Compound; System; Method; Remark; log10 of the first-order rate constant for molecular desorption in s⁻¹ at 150 °C; log10 of the first-order rate constant for molecular desorption in s⁻¹ at 250 °C
4H-SiC(0001), with one OH on each top Si atom; tetrakis(dimethylamido)hafnium adsorbed, 0.98 nm² cell; transition-state theory on optB88-vdW//r2SCAN+rVV10; "not checked against measurements; on the hexagonally stacked one of this polytype's two terraces"; 10.3; 12.6